Calculated properties

## m-ZrO2, substitutional Si impurity at the Zr site complexed with a substitutional Cl impurity at the O site, charge 0, spin 1/2, on the O site with 3 Zr at a mean 2.09 Å, about C1 symmetry, nucleus: Zr with 7 O at 2.05 to 2.32 Å, 5.65 Å from the atom with the most spin
PBEsol on HSE06 geometries results
remark: hardly checked against measurements for such a metal; this charge is never the stable one; the orbital term is left out, and may be large; the isotropic part lacks core polarization
axial ⁹¹Zr hyperfine coupling b (A∥ = a + 2b): 0.60 MHz

## HfZrO4 in Pc, Y on Hf's site next to interstitial H, polar orthorhombic phase, Hf and Zr in alternate (001) planes, charge +1, spin 1/2, about C1 symmetry, nucleus: Zr with 7 O at 2.06 to 2.24 Å, 2.16 Å from the atom with the most spin
PBEsol on HSE06 geometries results
remark: the isotropic part lacks core polarization
axial ⁹¹Zr hyperfine coupling b (A∥ = a + 2b): -0.31 MHz

## bixbyite Y2O3, O vacancy complexed with a substitutional Zr impurity at the Y site, charge 0, spin 1/2, on the Y site with 6 O at a mean 2.28 Å, about C1 symmetry, nucleus: Zr with 5 O at 2.08 to 2.32 Å, part of the defect and with the most spin
r²SCAN on HSE06 geometries results
remark: the isotropic part lacks core polarization; in a test radical the isotropic part was over 25% off the all-electron value
axial ⁹¹Zr hyperfine coupling b (A∥ = a + 2b): -5.82 MHz

## α-quartz SiO2 in No. 154, substitutional Zr impurity at the Si site complexed with a substitutional P impurity at the Si site, charge 0, spin 1/2, about C1 symmetry, nucleus: Zr with 5 O at 1.92 to 2.76 Å, part of the defect, 3.15 Å from the atom with the most spin
r²SCAN on HSE06 geometries results
remark: this charge is never the stable one; the isotropic part lacks core polarization; in a test radical the isotropic part was over 25% off the all-electron value
axial ⁹¹Zr hyperfine coupling b (A∥ = a + 2b): 0.29 MHz

## zircon-type ZrSiO4, substitutional N impurity at the O site complexed with a substitutional N impurity at the O site, charge +1, spin 1/2, about C1 symmetry, nucleus: Zr with 7 O at 2.10 to 2.29 Å and 1 N at 2.43 Å, 3.3 Å from the atom with the most spin
DFT-HSE06 results
remark: a lower, rearranged state exists; the isotropic part lacks core polarization
axial ⁹¹Zr hyperfine coupling b (A∥ = a + 2b): -5.62 MHz

## α-Al2O3, substitutional Zr impurity at the Al site complexed with a substitutional Si impurity at the Al site, charge +1, spin 1/2, about C1 symmetry, nucleus: Zr with 6 O at 1.99 to 2.19 Å, part of the defect and with the most spin
r²SCAN on HSE06 geometries results
remark: hardly checked against measurements for such a metal; this charge is never the stable one; the orbital term is left out, and may be large; the isotropic part lacks core polarization; in a test radical the isotropic part was over 25% off the all-electron value
axial ⁹¹Zr hyperfine coupling b (A∥ = a + 2b): 24.6 MHz

## monoclinic HfO2, substitutional Zr impurity at the Hf site complexed with a substitutional Y impurity at the Hf site, charge 0, spin 1/2, about C1 symmetry, nucleus: Zr with 7 O at 1.99 to 2.26 Å, part of the defect, 3.72 Å from the atom with the most spin
PBEsol on HSE06 geometries results
remark: the isotropic part lacks core polarization
axial ⁹¹Zr hyperfine coupling b (A∥ = a + 2b): -0.07 MHz